| formula | space group | method | remark | magnetic moment [Bohr magnetons per atom] |
|---|---|---|---|---|
| rubidium potassium ruthenium oxide (Rb₂K₂RuO₄) | C2/m | DFT (r2SCAN) | the magnetic order is undecided | 0.00 |